Lu3TlN (Pm-3m, no. 221)
functional: r2SCAN
formation energy: -1.06 eV per atom

TiAu6In2 (C2/m, no. 12)
functional: r2SCAN
shortest Au–Au distance: 2.81 Å
minimum gold–indium bond distance d_min: 2.83 Å
minimum titanium–gold bond distance d_min: 2.85 Å

BaSnH2Cl8 (P-1, no. 2)
functional: r2SCAN+rVV10
average volume per atom: 25.7 A^3/atom

LiBaInO3 (P21/m)
functional: r2SCAN
energy separation between the two highest valence bands: 0.00 eV

CaYPd2 (Fm-3m)
functional: r2SCAN
unscreened plasma frequency: 5.80 eV
RMS Fermi velocity: 7.47 ×10⁵ m/s
ρλ: 11.3 ×10⁻¹⁶ Ω m²

LaNb2Fe9 (R-3m)
functional: r2SCAN
saturation magnetic polarisation Js: 1.25 T
spin polarisation at the Fermi level: -4 %

CsAlP2Se2S5 (C2, no. 5)
functional: r2SCAN+rVV10 shifted to the HSE06 gap
RI at 589 nm (along c): 2.28
index of refraction along b at a wavelength of 589 nm: 2.36
RI (589 nm, ⊥ bc plane): 2.50

V4WRh (C2/m, no. 12)
functional: r2SCAN
perceptual lightness L*: 83
a* value: 0.00
b*: 4
chroma C*: 4

C13H23N3O3 (P1, no. 1)
functional: r2SCAN+rVV10 shifted to the HSE06 gap
index of refraction at 589 nm along a principal axis tilted 18° from a: 1.59
index of refraction at 589 nm along a principal axis tilted 43° from b: 1.61
RI at 589 nm (30° from the c axis): 1.64

ErMgSn (I4/mmm, no. 139)
functional: r2SCAN
shear modulus: 42.8 GPa
modulus of elasticity: 105 GPa
negative ratio of transverse to axial strain: 0.23
density ρ: 6.90 g/cc
K: 63.6 GPa
AU: 0.63

Na2C2O4N8·3H2O (C2, no. 5)
functional: r2SCAN shifted to the HSE06 gap
RI (long-wavelength limit): 1.77
high-frequency dielectric constant ε∞: 3.12
n(589 nm): 1.86
optical anisotropy Δn in the long-wavelength limit: 0.671
birefringence at 589 nm: 0.823
Vd: 9.1

Mg2SBr2 (R-3m)
functional: r2SCAN+SOC
spin-orbit splitting energy Δ0 of the valence band: 0.20 eV
spin splitting ΔEVB: 0.00 meV
valence-band spin-splitting coefficient α: 0.00 eV Å
CB spin splitting: 0.00 meV
conduction band spin splitting parameter αc: 0.00 eV Å

TlCdSbCl6 (P312, no. 149)
functional: r2SCAN+rVV10 shifted to the HSE06 gap
photon energy at which the direct absorption coefficient reaches 1 μm⁻¹: 3.93 eV
calculated absorption onset energy minus bandgap: 0.18 eV
photon energy at which the direct absorption coefficient reaches 10 μm⁻¹: 4.05 eV
α_dir(589 nm): 0.00 per μm
theoretical maximum power conversion efficiency of a 0.5 μm thick solar cell from direct absorption: 0.1 %

C12H12CdN12 (P-1, no. 2)
functional: r2SCAN+rVV10
conduction-band mass along the layers: 4.4 m_e
electron density-of-states effective mass: 3.9 m_e
Nc at 300 K: 2e+20 cm⁻³
energy separation to the next conduction band: 0.09 eV
mh: 22 m_e
in-plane hole effective mass: 16 m_e

Cs4CaSn3Cl12 (Im-3m, no. 229)
functional: r2SCAN+rVV10 shifted to the HSE06 gap
RI (long-wavelength limit): 1.99
high-frequency dielectric constant ε∞: 3.97
n(589 nm): 2.20
photon energy at which the direct absorption coefficient reaches 1 μm⁻¹: 2.40 eV
calculated absorption onset energy minus bandgap: 0.01 eV
photon energy at which the direct absorption coefficient reaches 10 μm⁻¹: 2.83 eV

Sc2MgIr3 (Cmmm)
functional: r2SCAN
Sc 3d PDOS at EF (states/eV/Sc atom): 0.25
Ir 5d PDOS at EF (states/eV/Ir atom): 0.23

C8H16O5Sn (C2/c, no. 15)
functional: r2SCAN+rVV10
⟨q_Bader⟩(Sn): 2.08 e
⟨q_Bader⟩(H): 0.09 e
⟨q_Bader⟩(C): 0.36 e
⟨q_Bader⟩(O): -1.26 e

Na2LiLaI6 (R3, no. 146)
functional: r2SCAN+rVV10
average volume per atom: 37.7 A^3/atom

RbZnCl3 (Cmc2_1, no. 36)
functional: r2SCAN+rVV10
energy above the convex hull: 5 meV per atom
atomization energy per atom: 3.11 eV per atom
density ρ: 3.12 g/cc

IrAsP (P21/c)
functional: r2SCAN shifted to the HSE06 gap
index of refraction at 589 nm along a principal axis tilted 30° from a: 4.54
RI at 589 nm (52° from the c axis): 4.87
index of refraction along b at a wavelength of 589 nm: 5.16

TaNbVW (F-43m, no. 216)
functional: r2SCAN
shear modulus: 75.5 GPa
modulus of elasticity: 200 GPa
negative ratio of transverse to axial strain: 0.33
density ρ: 12.7 g/cc
K: 193 GPa
AU: 0.09
measured: TaNbVW (Im-3m): density 12.65 g/cm³ (polycrystal, as-cast)

Y12Co6Pb (Im-3, no. 204)
functional: r2SCAN
lead 6p occupation number per atom: 3.3
normalized first moment of the occupied Pb 6p projected density of states about EF: -2.02 eV

HfZrGe2 (R-3m, no. 166)
functional: r2SCAN
minimum hafnium–germanium bond distance d_min: 2.71 Å
minimum zirconium–germanium bond distance d_min: 2.73 Å

Bi6ZrO12 (R-3, no. 148)
functional: r2SCAN
absolute value of the nuclear quadrupole coupling constant of zirconium: 14.3 MHz
highest ν_NQR(Zr): 4.29 MHz